Simulation summary

- RuRh3 [P63/mmc], (0001) surface, 8.6 Å film: GAM calculated E_gap 0.0 eV